Calculated properties

We ran HSE06 on r²SCAN geometries on an O atom (bonded to 2 Ga and 1 Zn at 1.82 to 1.94 Å) (the lower in coupling of 2 such) in amorphous Ga-Zn oxide (Ga:Zn = 2:1) (defect-free, quenched sample 3) (remark: such values missed their lab check; a learned potential made the glass) and found that its ¹⁷O NMR quadrupolar coupling parameter C_Q is 4.06 MHz.